Computed values

| crystal | space group | case | theory | remark | result |
|---|---|---|---|---|---|
| Sn₂TiSe₄Te₂ | No. 12 | - | rVV10 | - | density of states within about 0.2 eV of the Fermi level 0.376 states/eV per atom |
| HgMg4STe4 | R3m | - | PET-MAD-S 1.6 (machine-learned potential) | - | lowest optical phonon at the zone centre (negative if imaginary) 21.27 cm⁻¹ |
| PrRuSi | No. 129 | - | DFT (PBEsol) | doubtful: a missing or small moment may come from starting with too little spin, or none | energy of formation -0.6 eV per atom |
| In₂Al₃As₃P₂ | No. 160 | -1% (0001) biaxial strain | DFT (PBEsol) | without LO-TO splitting | top optical phonon 445 cm⁻¹ |
| RbO2Cl | Cmcm | -1% biaxial strain in the (001) plane | DFT-LDA | - | energy relative to the unstrained cell 0.614 meV/atom; mean in-plane stress, positive in tension -0.545 GPa |
| Si₂CGe | No. 186 | -1.5% (0001) biaxial strain | r2SCAN+D3(BJ) | - | density of states within about 0.2 eV of the Fermi level 0.177 states/eV per atom; energy relative to the unstrained cell 4.836 meV/atom; mean in-plane stress, positive in tension -3.605 GPa |
| ZrGaGe2 | I4/mmm | - | HSE06 hybrid DFT | - | theoretical band gap 0.0 eV |
| Sr₄Mg₂BiAsSb₂ | No. 6 | in the unit cell of Ba₄Mg₂BiAsSb₂ | HSE12s | - | theoretical smallest direct gap 1.325 eV |
| ZrZnIn | No. 194 | - | DFT-LDA | - | density of states within about 0.2 eV of the Fermi level 0.848 states/eV per atom |
| RbMg4P2Bi | R-3m | - | r2SCAN meta-GGA | without LO-TO splitting | top optical phonon 391 cm⁻¹ |
| AgHg₂GaTe₄ | No. 121 | -1.2% (001) biaxial strain | PBEsol+D3 | - | energy relative to the unstrained cell 1.273 meV/atom; mean in-plane stress, positive in tension -0.515 GPa |
| LaInF₆ | No. 225 | - | r2SCAN meta-GGA | - | mean electron mass 0.78 electron masses |
| In5P3AsSb | R3m | - | AM05 | doubtful: it includes the strain energy of another functional's geometry | energy of formation -0.2 eV per atom |
| Zn₂CdHgS₃Se | No. 6 | - | EV93 | - | theoretical smallest direct gap 1.166 eV |
| MgBi₄O₈ | No. 2 | - | r2SCAN meta-GGA | - | hole mass (harmonic mean over directions) 1.254 m_e |
| α-TiAu | - | - | optB88-vdW | doubtful: it includes the strain energy of another functional's geometry | energy of formation -0.4 eV per atom |
| In₂Ga₃Al₂As₇ | No. 160 | - | r2SCAN meta-GGA | - | lattice constant a 4.097 Å; lattice constant c 70.46 Å; density 4.948 g/cm³; mean distance to the nearest neighbour 2.484 Å |
| CaRuIrAs2 | I-4m2 | - | DFT (PBEsol) | - | energy of formation -0.6 eV per atom |
| antiperovskite Mg₃NBi | - | at 10 GPa | PET-OMat-S+D3(BJ) (machine-learned potential) | - | mean lattice thermal conductivity at 300 K 10.63 W/(m K); mean lattice thermal conductivity at 300 K with a single isotope of each element 11.04 W/(m K) |
| TaTiMoS6 | P3m1 | - | MS-B86bl | - | density of states within about 0.2 eV of the Fermi level 0.377 states/eV per atom |
| InBr₂Cl | No. 5 | - | rVV10 | - | energy of formation -1.2 eV per atom |
| VFeCoGe | No. 216 | - | DFT (PBEsol) | - | energy of formation -0.3 eV per atom |
| MgPtPdSn | No. 216 | - | SevenNet-l3i5 (machine-learned potential) | without LO-TO splitting | top optical phonon 217 cm⁻¹ |
| Hf₄PtAg | No. 123 | - | r2SCAN meta-GGA | - | volume 20 Å³ per atom |
| MoRu₃Si₂ | No. 123 | - | PET-OMAD-S (machine-learned potential) | - | volume 13 Å³ per atom |
| BaCa₃Pd | No. 221 | - | r2SCAN meta-GGA | - | longitudinal speed of sound in a polycrystal 3.536 km/s; transverse speed of sound in a polycrystal 1.903 km/s; elastic Debye temperature 186.5 K |
| Ta₂W₅ | No. 166 | - | r2SCAN meta-GGA | - | resistivity from phonons at 300 K (in the basal plane) 4.572 μΩ cm; resistivity from phonons at 300 K (along c) 5.436 μΩ cm; electron-phonon coupling constant λ 0.173; electrons' mean free path at 300 K 24.19 nm |
| TiWCN | I41md | - | r2SCAN meta-GGA | - | volume 10 Å³ per atom |
| GaAl₂P₃ | No. 71 | - | HSE06 hybrid DFT | - | lowest optical phonon at the zone centre (negative if imaginary) 53.31 cm⁻¹ |
| Pd2AgB | R3m | - | HSE06 hybrid DFT | doubtful: it includes the strain energy of another functional's geometry | energy of formation -0.2 eV per atom |
| Cd₅S₃Te₂ | No. 119 | - | Stillinger-Weber (force field) | - | volume 28 Å³ per atom |
| CuInSiS₄ | No. 82 | - | DFT (PBEsol) | - | static permittivity 10 |